r²SCAN+D3 predicts that GdTeBr (Pmmn) has a maximum atomic magnetic moment μ_max of 6.99 μB, a saturation magnetization of 0.00 T and an energy by which FM order is favored over the best competing order of -4 meV per magnetic atom.

r2SCAN gives orthorhombic CuMgGeO4 (Imma) a maximum atomic magnetic moment μ_max of 0.68 μB, a saturation magnetization of 0.00 T and an energy by which FM order is favored over the best competing order of -6 meV per magnetic atom.

r²SCAN+U gives monoclinic Fe2OF4 (P2/m) a maximum atomic magnetic moment μ_max of 3.94 μB, a saturation magnetization of 0.00 T and an energy by which FM order is favored over the best competing order of -211 meV per magnetic atom.

r²SCAN+rVV10 predicts that orthorhombic VBr2 (Pnn2) has a maximum atomic magnetic moment μ_max of 2.55 μB, a saturation magnetization of 0.00 T and an energy by which FM order is favored over the best competing order of -105 meV per magnetic atom.

r2SCAN predicts that cubic Hf2FeBe (Fm-3m) has a maximum atomic magnetic moment μ_max of 1.46 μB, a saturation magnetization of 0.08 T, an absolute value of the spin polarization at E_F of 32 % and an energy by which FM order is favored over the best competing order of 97 meV per magnetic atom.

r2SCAN gives L21 Co2NbGa a maximum atomic magnetic moment μ_max of 1.18 μB, a saturation magnetization of 0.45 T, an absolute value of the spin polarization at E_F of 100 % and an energy by which FM order is favored over the best competing order of 121 meV per magnetic atom. As measured, it has a saturation moment per atom of 0.347 μB (L2_1).

r2SCAN predicts that Mn4Be3 (P6/mmm) has a maximum atomic magnetic moment μ_max of 3.14 μB, a saturation magnetization of 0.00 T and an absolute value of the spin polarization at E_F of 0.0 %.

r2SCAN gives tetragonal AcMnAs2 (P4/nmm) a maximum atomic magnetic moment μ_max of 3.86 μB, a saturation magnetization of 0.00 T, an absolute value of the spin polarization at E_F of 0.0 % and an energy by which FM order is favored over the best competing order of -53 meV per magnetic atom.

r²SCAN+U predicts that monoclinic RbCr2F6 (C2/m) (remark: the magnetic order is undecided) has a maximum atomic magnetic moment μ_max of 3.11 μB, a saturation magnetization of 0.33 T and an energy by which FM order is favored over the best competing order of -5 meV per magnetic atom.

r²SCAN+U+rVV10 gives trigonal MnNbI4 (P-3m1) a maximum atomic magnetic moment μ_max of 4.60 μB, a saturation magnetization of 0.00 T and an energy by which FM order is favored over the best competing order of -70 meV per magnetic atom.

r2SCAN gives hexagonal TiCrC2 (P6_3/mmc) a maximum atomic magnetic moment μ_max of 0.32 μB and an absolute value of the spin polarization at E_F of 0.0 %.

r2SCAN gives monoclinic VMnB2 (Cc) a maximum atomic magnetic moment μ_max of 2.23 μB, a saturation magnetization of 0.65 T, an absolute value of the spin polarization at E_F of 33 % and an energy by which FM order is favored over the best competing order of 35.6 meV per magnetic atom.